Computed values

Calculations on an O atom (bonded to 2 Ga and 1 Zn; 3.52 Å from the defect) at interstitial H (charge +1; as a hydroxyl; nearest metals Ga at 2.5 Å, Ga at 2.5 Å, Ga at 2.7 Å, Ga at 2.7 Å and Ga at 2.8 Å) in amorphous In-Ga-Zn oxide (In:Ga:Zn = 1:4:1) with r²SCAN (remark: such values missed their lab check; a learned potential made the glass) yield a ¹⁷O C_Q of 5.61 MHz and an asymmetry parameter of the nuclear quadrupole interaction of 0.35.
Calculations on an O atom (bonded to 1 In, 1 Ga and 1 Zn; 2.95 Å from the defect) at an O vacancy holding one H (charge -1; as H on metal; the missing O was bonded to 2 In and 1 Ga; nearest metals Ga at 1.8 Å, In at 1.8 Å, In at 2.0 Å, Ga at 3.2 Å and Ga at 3.2 Å) in amorphous oxide with a metal composition of In:Ga:Zn = 1:3:2 with LAK on r2SCAN geometries (remark: such values missed their lab check; a learned potential made the glass; it may ionize in a larger cell; metals trap two of the electrons, and in HSE06 such forms are almost never as stable as charge +1) yield a ¹⁷O C_Q of 4.30 MHz.
Calculations on an O atom (bonded to 4 In; 3.12 Å from the defect) at an O vacancy holding two H (charge 0; as two H on metals; the missing O was bonded to 4 In; nearest metals In at 2.1 Å, In at 2.2 Å, In at 2.7 Å, In at 3.0 Å and In at 3.5 Å) in non-crystalline In-Zn oxide of metal composition In:Zn = 2:1 with LAK on r2SCAN geometries (remark: such values missed their lab check; a learned potential made the glass; the structure isn't a minimum in HSE06) yield a ¹⁷O C_Q of 1.90 MHz.
With r²SCAN, we obtain for an O atom (bonded to 2 Ga and 1 Zn; 3.00 Å from the defect) at an O vacancy (charge +2; the missing O was bonded to 1 In, 1 Ga and 1 Zn; nearest metals Zn at 1.7 Å, In at 2.3 Å, Ga at 2.3 Å, Ga at 3.3 Å and Zn at 3.5 Å) in underdense amorphous InGaZnO4 of density 4.75 g/cm³ (remark: such values missed their lab check; a learned potential made the glass) a ¹⁷O C_Q of 3.91 MHz and an asymmetry parameter of the nuclear quadrupole interaction of 0.40.
With LAK on r2SCAN geometries, we obtain for an O atom (bonded to 1 Ga and 2 Zn; 2.98 Å from the defect) at an O vacancy holding one H (charge +1; as H on metal; the missing O was bonded to 1 Ga and 3 Zn; nearest metals Zn at 1.8 Å, Zn at 1.9 Å, Zn at 2.3 Å, Ga at 2.8 Å and Zn at 3.3 Å) in amorphous oxide with a metal composition of In:Ga:Zn = 1:3:6 (remark: such values missed their lab check; a learned potential made the glass) a ¹⁷O C_Q of 5.51 MHz.
With LAK on r2SCAN geometries, we obtain for an O atom (bonded to 3 Ga; 2.77 Å from the defect) at an O vacancy (charge 0; the missing O was bonded to 1 In and 2 Ga; nearest metals Ga at 1.5 Å, Ga at 1.5 Å, In at 2.3 Å, Ga at 2.7 Å and Ga at 3.5 Å) in amorphous oxide with a metal composition of In:Ga:Zn = 2:3:1 (remark: such values missed their lab check; a learned potential made the glass) a ¹⁷O C_Q of 4.91 MHz.
Calculations on an O atom (bonded to 3 In and 1 Ga at 1.95 to 2.51 Å) in non-crystalline In-Ga oxide of metal composition In:Ga = 3:1 (non-defective cell, melt-quench realization 4) with r2SCAN with semicore states (remark: such values missed their lab check; a learned potential made the glass) yield a ¹⁷O C_Q of 3.76 MHz.
With HSE06 on r2SCAN geometries, we obtain for an O atom (bonded to 1 In, 2 Ga and 1 Zn; 2.62 Å from the defect) at an O vacancy holding two H (charge 0; as two H on metals; the missing O was bonded to 1 In, 2 Ga and 1 Zn; nearest metals Ga at 1.8 Å, Ga at 2.1 Å, In at 2.1 Å, Zn at 2.6 Å and Zn at 3.6 Å) in amorphous oxide with a metal composition of In:Ga:Zn = 1:2:1 (remark: such values missed their lab check; a learned potential made the glass) a ¹⁷O C_Q of 2.04 MHz.
With LAK on r2SCAN geometries, we obtain for an O atom (bonded to 1 Ga and 2 Zn; 3.57 Å from the defect) at an O vacancy holding two H (charge +2; as one H on metal and a hydroxyl; the missing O was bonded to 1 In and 3 Zn; nearest metals Zn at 2.0 Å, Zn at 2.0 Å, In at 2.1 Å, Zn at 2.4 Å and Zn at 3.6 Å) in amorphous oxide with a metal composition of In:Ga:Zn = 1:1:2 (remark: such values missed their lab check; a learned potential made the glass) a ¹⁷O C_Q of 4.58 MHz.
With r²SCAN, we obtain for an O atom (bonded to 3 In and 1 Zn; 2.90 Å from the defect) at an O vacancy (charge +2; the missing O was bonded to 3 In and 1 Zn; nearest metals In at 2.1 Å, Zn at 2.1 Å, In at 2.3 Å, In at 2.7 Å and In at 3.3 Å) in amorphous oxide with a metal composition of In:Ga:Zn = 2:1:2 (remark: such values missed their lab check; a learned potential made the glass) a ¹⁷O C_Q of -3.93 MHz and an asymmetry parameter of the nuclear quadrupole interaction of 0.82.
With r2SCAN with semicore states, we obtain for an O atom (bonded to 3 In and 1 Ga at 1.95 to 2.48 Å) in amorphous oxide with a metal composition of In:Ga:Zn = 2:2:1 (non-defective cell, melt-quench realization 7) (remark: such values missed their lab check; a learned potential made the glass) a ¹⁷O C_Q of 3.43 MHz.
Calculations on an O atom (bonded to 3 In and 1 Zn; 3.34 Å from the defect) at an O vacancy holding one H (charge +1; as H on metal; the missing O was bonded to 3 In and 1 Ga; nearest metals In at 2.0 Å, In at 2.2 Å, In at 2.3 Å, Ga at 2.8 Å and Zn at 3.2 Å) in amorphous In-Ga-Zn oxide (In:Ga:Zn = 3:1:2) with LAK on r2SCAN geometries (remark: such values missed their lab check; a learned potential made the glass) yield a ¹⁷O C_Q of 3.74 MHz.
Calculations on an O atom (bonded to 2 In, 1 Ga and 1 Zn; 2.64 Å from the defect) at an O vacancy holding two H (charge +2; as one H on metal and a hydroxyl; the missing O was bonded to 3 In and 1 Ga; nearest metals Ga at 1.7 Å, In at 2.3 Å, In at 2.6 Å, In at 2.9 Å and In at 3.3 Å) in amorphous oxide with a metal composition of In:Ga:Zn = 3:1:1 with LAK on r2SCAN geometries (remark: such values missed their lab check; a learned potential made the glass) yield a ¹⁷O C_Q of 1.13 MHz.
With HSE06 on r2SCAN geometries, we obtain for an O atom (bonded to 2 In and 1 Ga at 1.86 to 2.19 Å) in amorphous oxide with a metal composition of In:Ga:Zn = 4:2:3 (non-defective cell, melt-quench realization 6) (remark: such values missed their lab check; a learned potential made the glass) a ¹⁷O C_Q of 4.37 MHz.
Calculations on an O atom (bonded to 1 Ga and 2 Zn; 3.24 Å from the defect) at an O vacancy holding one H (charge +1; as H on metal; the missing O was bonded to 2 Ga and 2 Zn; nearest metals Ga at 1.7 Å, Zn at 2.5 Å, Zn at 2.7 Å, Zn at 3.4 Å and Ga at 3.6 Å) in non-crystalline Ga-Zn oxide of metal composition Ga:Zn = 1:2 with r²SCAN (remark: such values missed their lab check; a learned potential made the glass; includes a lasting rearrangement of the glass) yield a ¹⁷O C_Q of 2.75 MHz and an asymmetry parameter of the nuclear quadrupole interaction of 0.22.
With r²SCAN, we obtain for an O atom (bonded to 2 In and 2 Zn; 3.23 Å from the defect) at an O vacancy holding two H (charge 0; as two H on metals; the missing O was bonded to 2 In and 2 Zn; nearest metals Zn at 2.0 Å, In at 2.1 Å, In at 2.2 Å, Zn at 2.5 Å and Zn at 3.4 Å) in amorphous oxide with a metal composition of In:Ga:Zn = 2:1:1 (remark: such values missed their lab check; a learned potential made the glass) a ¹⁷O C_Q of -3.87 MHz and an asymmetry parameter of the nuclear quadrupole interaction of 0.27.
Calculations on an O atom (bonded to 3 In and 1 Zn at 1.95 to 2.31 Å) in non-crystalline In-Zn oxide of metal composition In:Zn = 1:1 (non-defective cell, melt-quench realization 3) with HSE06 on r2SCAN geometries (remark: such values missed their lab check; a learned potential made the glass) yield a ¹⁷O C_Q of 2.01 MHz.
Calculations on an O atom (bonded to 3 Ga; to 2 Ga and 1 Zn without the defect; 3.87 Å from the defect) at an O vacancy holding one H (charge +1; as H on metal; the missing O was bonded to 2 Ga and 1 Zn; nearest metals Ga at 1.9 Å, Ga at 2.0 Å, Ga at 3.2 Å, Ga at 3.3 Å and Zn at 3.5 Å) in non-crystalline Ga-Zn oxide of metal composition Ga:Zn = 5:1 with LAK on r2SCAN geometries (remark: such values missed their lab check; a learned potential made the glass) yield a ¹⁷O C_Q of 5.14 MHz.
With r²SCAN, we obtain for an O atom (bonded to 3 In and 1 Zn; to 2 In and 1 Zn without the defect; 2.65 Å from the defect) at an O vacancy (charge +2; the missing O was bonded to 2 In and 2 Zn; nearest metals In at 2.2 Å, Zn at 2.3 Å, Zn at 2.4 Å, In at 2.6 Å and Zn at 3.4 Å) in amorphous In-Zn oxide (In:Zn = 1:2) (remark: such values missed their lab check; a learned potential made the glass; includes a lasting rearrangement of the glass) a ¹⁷O C_Q of -2.33 MHz and an asymmetry parameter of the nuclear quadrupole interaction of 0.61.
With HSE06 on r2SCAN geometries, we obtain for an O atom (bonded to 4 In; 3.10 Å from the defect) at interstitial H (charge -1; as H on metal; nearest metals In at 1.9 Å, In at 1.9 Å, In at 2.8 Å, In at 3.0 Å and In at 3.3 Å) in non-crystalline In-Ga oxide of metal composition In:Ga = 2:1 (remark: such values missed their lab check; a learned potential made the glass; usually not the lowest form at this charge; includes a lasting rearrangement of the glass) a ¹⁷O C_Q of -2.60 MHz.
Calculations on an O atom (bonded to 2 In and 2 Zn; 3.75 Å from the defect) at an O vacancy (charge +2; the missing O was bonded to 2 In and 1 Zn; nearest metals Zn at 2.0 Å, In at 2.4 Å, In at 2.5 Å, In at 3.4 Å and In at 3.5 Å) in amorphous oxide with a metal composition of In:Ga:Zn = 5:1:3 with LAK on r2SCAN geometries (remark: such values missed their lab check; a learned potential made the glass) yield a ¹⁷O C_Q of -2.06 MHz.
With LAK on r2SCAN geometries, we obtain for an O atom (bonded to 3 Ga; 3.26 Å from the defect) at interstitial H (charge +1; as a hydroxyl; nearest metals Ga at 2.4 Å, Ga at 2.4 Å, Ga at 2.7 Å, Ga at 2.7 Å and Ga at 2.7 Å) in amorphous Ga2O3 (remark: such values missed their lab check; a learned potential made the glass) a ¹⁷O C_Q of 5.86 MHz.
With HSE06 on r2SCAN geometries, we obtain for an O atom (of a hydroxyl; neighbours Zn at 1.97 Å (which has 5 O), In at 2.10 Å (6 O); H at 1.011 Å; 1.01 Å from the defect) at interstitial H (charge +1; as a hydroxyl; nearest metals Zn at 2.3 Å, In at 2.5 Å, Zn at 2.7 Å, Zn at 2.7 Å and Zn at 2.8 Å) in amorphous In-Zn oxide (In:Zn = 1:3) (remark: such values missed their lab check; a learned potential made the glass; includes a lasting rearrangement of the glass) a ¹⁷O C_Q of -3.71 MHz and an asymmetry parameter of the nuclear quadrupole interaction of 0.70.
Calculations on an O atom (bonded to 1 In and 2 Ga at 1.82 to 2.10 Å) in non-crystalline In-Ga oxide of metal composition In:Ga = 1:1 (non-defective cell, melt-quench realization 4) with LAK on r2SCAN geometries (remark: such values missed their lab check; a learned potential made the glass) yield a ¹⁷O C_Q of 5.30 MHz.